r2SCAN+rVV10 predicts that the reaction SiCl4 → SiCl3* + Cl* (dissociative adsorption) on bare α-Al2O3(0001) (1.37 nm² supercell) (remark: charges from the smooth valence density) has a total Bader charge of the atoms that came from the gas (at the transition state) of -0.09 e and a total Bader charge of the atoms that came from the gas (with the products adsorbed) of -0.07 e.
r2SCAN+rVV10 predicts that the etch step *NH + HF(g) → F (on 1 Ga) + *NH-H (HF splitting its H-F bond) on GaN(10-10) with each surface Ga terminated by one F and each surface N by one H (0.99 nm² surface cell) (remark: the product has a lower form; charges from the smooth valence density) has a total Bader charge of the atoms that came from the gas (with the products adsorbed) of -0.19 e.
r2SCAN+rVV10 predicts that the etch step *ZnF2 + HF(g) → *ZnF2-F + H (on 1 O), where F is shared with Zn and Zn (HF splitting its H-F bond) on fluorinated wurtzite ZnO(0001) (5.6 bridging F nm⁻²) (1.08 nm² surface cell) (remark: the polar slab has an unscreened field; charges from the smooth valence density) has a total Bader charge of the atoms that came from the gas (after the step, with any gaseous product gone) of -0.15 e.